a-InGaZnO4 at a low density of 5.53 g/cm³, O atom (bonded to 1 In and 2 Ga; 3.79 Å from the defect) at interstitial H (charge -1; as a hydroxyl; nearest metals Ga at 2.4 Å, Zn at 2.5 Å, In at 3.1 Å, Ga at 3.4 Å and Zn at 3.6 Å) by HSE06 on r2SCAN geometries (remark: such values missed their lab check; a learned potential made the glass; metals trap two of the electrons, and in HSE06 such forms are almost never as stable as charge +1; includes a lasting rearrangement of the glass) => quadrupole coupling C_Q of ¹⁷O 5.43 MHz
a-InGaZnO (In:Ga:Zn = 2:1:1), O atom (bonded to 2 Ga and 1 Zn; 3.62 Å from the defect) at interstitial H (charge +1; as a hydroxyl; nearest metals Zn at 2.4 Å, Ga at 2.5 Å, In at 2.7 Å, Zn at 2.8 Å and Ga at 3.1 Å) by HSE06 on r2SCAN geometries (remark: such values missed their lab check; a learned potential made the glass) => quadrupole coupling C_Q of ¹⁷O 4.89 MHz
a-InGaZnO (In:Ga:Zn = 3:1:2), O atom (bonded to 2 Ga and 2 Zn; 3.14 Å from the defect) at an O vacancy holding two H (charge +2; as one H on metal and a hydroxyl; the missing O was bonded to 2 In and 1 Ga; nearest metals In at 2.1 Å, In at 2.4 Å, Ga at 2.4 Å, Ga at 3.2 Å and Zn at 3.5 Å) by HSE06 on r2SCAN geometries (remark: such values missed their lab check; a learned potential made the glass) => quadrupole coupling C_Q of ¹⁷O -3.18 MHz
amorphous In-Zn oxide (In:Zn = 1:2), O atom (bonded to 1 In and 3 Zn; 3.52 Å from the defect) at interstitial H (charge -1; as a hydroxyl; nearest metals Zn at 2.5 Å, Zn at 2.5 Å, Zn at 2.7 Å, In at 2.9 Å and Zn at 3.1 Å) by HSE06 on r2SCAN geometries (remark: such values missed their lab check; a learned potential made the glass; it may ionize in a larger cell; metals trap two of the electrons, and in HSE06 such forms are almost never as stable as charge +1; includes a lasting rearrangement of the glass) => quadrupole coupling C_Q of ¹⁷O -1.10 MHz
amorphous In-Ga oxide (In:Ga = 3:1), O atom (bonded to 1 In and 2 Ga; 2.96 Å from the defect) at interstitial H (charge -1; as H on metal; nearest metals In at 1.8 Å, In at 1.9 Å, Ga at 3.1 Å, In at 3.2 Å and In at 3.4 Å) by r2SCAN (remark: such values missed their lab check; a learned potential made the glass; usually not the lowest form at this charge; includes a lasting rearrangement of the glass) => quadrupole coupling C_Q of ¹⁷O 5.86 MHz, field-gradient asymmetry η 0.11
amorphous In-Ga oxide (In:Ga = 1:1), O atom (bonded to 2 In and 2 Ga; to 2 In and 1 Ga without the defect; 2.65 Å from the defect) at interstitial H (charge -1; as H on metal; nearest metals In at 1.9 Å, In at 2.3 Å, In at 2.7 Å, In at 3.2 Å and Ga at 3.4 Å) by HSE06 on r2SCAN geometries (remark: such values missed their lab check; a learned potential made the glass; usually not the lowest form at this charge) => quadrupole coupling C_Q of ¹⁷O -2.10 MHz
a-InGaZnO (In:Ga:Zn = 4:1:1), O atom (bonded to 4 In; 3.75 Å from the defect) at interstitial H (charge +1; as a hydroxyl; nearest metals In at 2.7 Å, In at 2.8 Å, In at 2.9 Å, In at 3.0 Å and In at 3.1 Å) by LAK on r2SCAN geometries (remark: such values missed their lab check; a learned potential made the glass; includes a lasting rearrangement of the glass) => quadrupole coupling C_Q of ¹⁷O -2.03 MHz
amorphous In2O3, O atom (bonded to 3 In; 2.76 Å from the defect) at interstitial H (charge -1; as H on metal; nearest metals In at 1.9 Å, In at 2.0 Å, In at 2.9 Å, In at 3.1 Å and In at 3.1 Å) by LAK on r2SCAN geometries (remark: such values missed their lab check; a learned potential made the glass; usually not the lowest form at this charge) => quadrupole coupling C_Q of ¹⁷O 4.79 MHz